{"formula": "Ga2TeSe", "case": "2D sheet", "xc": "PBE+D3(BJ)", "remark": "doubtful", "ionization energy [eV]": 5.38}
{"formula": "ferruccite (NaBF4)", "sg": "Cmcm", "case": "(001) surface plane, 10.4 Å thick film", "xc": "DFT (PBEsol)", "ionization energy [eV]": 9.23}